Computed values

Compound & Symmetry & System & Method & Remark & Result \\
\hline
trigonal CaTaSbO₆ & P312, #149 & - & hybrid DFT (HSE06) & - & energy of formation -2.46 eV/atom \\
tetragonal HgCdGeS₄ & I4̄, #82 & - & hybrid DFT (HSE06) & - & calculated least direct gap 2.40 eV \\
orthorhombic K₂HfO₃ & Pmc2₁, #26 & - & r²SCAN0 & - & electronic permittivity 2.53; lowest optical vibration at Γ -14 cm⁻¹; highest vibration at Γ, with the longitudinal shift 801 cm⁻¹ \\
Ba3Ta2O7 & I4/mmm & - & DFT (r2SCAN) & - & energy of formation -3.09 eV/atom \\
orthorhombic CrRu & Pmma, #51 & - & DFT (r2SCAN) & - & bulk modulus 206 GPa \\
cubic K₃Tc₄O₁₂ & Im3̄m, #229 & - & phonons alone in PBEsol, at 300 K, with spin-orbit coupling & - & phonon-limited resistivity at 300 K, with spin-orbit coupling 6.10 μΩ cm; mean free path of electrons at 300 K, with spin-orbit coupling 18.7 nm \\
tetragonal V₅Ge₃ & I4/mcm, #140 & - & DFT (PBEsol) & - & rise of the highest Raman-active line for 1% of linear compression 18.9 cm⁻¹ \\
rhombohedral Co₆Ni₉Ga & R3̄m, #166 & - & DFT (PBEsol) & - & phonon-limited resistivity at 300 K along the best direction 3.53 μΩ cm; mean spin polarisation of a current that phonons alone scatter 95 %; size of the mean spin polarisation of a current that phonons alone scatter 95 %; largest spin polarisation along any direction of a current that phonons alone scatter 95 % \\
CdSb2Se2S2 & R-3m & (0001) surface & r²SCAN+rVV10 & - & ionization energy 5.44 eV \\
tetragonal SrPb₄Se₅ & I4/m, #87 & temperature: 600, bands: hse06, carriers: electrons, doping: 19 & AMSET without the carriers' screening of phonons (r²SCAN's bands fitted to HSE06's, with spin-orbit coupling) & - & mobility of electrons at 600 K by AMSET 39 cm²/(V s); mobility of electrons at 600 K by AMSET along the second-best axis 27 cm²/(V s); share of polar phonons in the pure crystal's scattering of electrons at 600 K 97 %; rate at which polar phonons scatter electrons in the pure crystal at 600 K 171.0 per ps; mobility with 10¹⁹ electrons per cm³ at 600 K by AMSET 38 cm²/(V s); conductivity with 10¹⁹ electrons per cm³ at 600 K by AMSET 61 S/cm \\
orthorhombic Sb₂O(SeO₃)₂ & Imm2, #44 & - & HSE06+D3 & - & volume 18.4 Å³/atom \\
tetragonal AgThNTe & P4/nmm, #129 & - & DFT (r2SCAN) & - & volume 22.2 Å³/atom \\
monoclinic Li₃MoO₄ & Pc, #7 & - & r²SCAN+U & - & shear modulus 53 GPa; Young's modulus 131 GPa \\
Cu2Ti5Nb4O21 & C2 & - & hybrid DFT (HSE06) & - & energy of formation -2.68 eV/atom \\
rhombohedral Cs₄Pt₃S₅ & R3̄c, #167 & - & hybrid DFT (HSE06) & - & calculated least direct gap 2.82 eV \\
cubic Sc₄Pt₄Sb₃Te & P4̄3m, #215 & - & DFT (r2SCAN) & - & net moment 0.00 μB/atom \\
tetragonal Os₅Al₃ & P4/mmm, #123 & (104) slab & DFT (r2SCAN) & - & surface energy 2.16 J/m2 \\
monoclinic La₂Gd₂Cu₂MnO₁₀ & P2₁/c, #14 & - & r²SCAN+U & the magnetic order is undecided & lead of parallel spins over the best other order -50 meV per magnetic atom \\
rhombohedral Mg₄Se₃S & R3m, #160 & element: Mg & DFT (PBEsol) & with PBEsol standing in & largest span of ²⁵Mg's shielding 2 ppm \\
hexagonal BaGe₃ & P6₃/mmc, #194 & - & DFT (r2SCAN) & - & shear modulus 19 GPa; Young's modulus 48 GPa \\
Be2Mn2Al3Rh5Se16 & P2/m & (001) surface & DFT (r2SCAN) & - & ionization energy 5.54 eV \\
cubic Al₂Sn₂O₇ & Fd3̄m, #227 & - & DFT (r2SCAN) & - & energy of formation -2.23 eV/atom \\
orthorhombic AgBi₈Cu₇O₈Se₂S₆ & Pmm2, #25 & - & r²SCAN+rVV10 & - & energy of formation -0.79 eV/atom \\
rhombohedral In₂Al₃BiSb₄ & R3m, #160 & - & HSE06+D3 & - & calculated band gap 1.07 eV \\